Simulation summary

Formula	Symmetry	Method	Result
KPt$_{2}$Te$_{3}$	R$\bar{3}$m	PBE	volume 32 Å³/atom
C$_{2}$Ca$_{3}$N$_{4}$O	P$\bar{3}$m1	HSE06	theoretical band gap 5.0 eV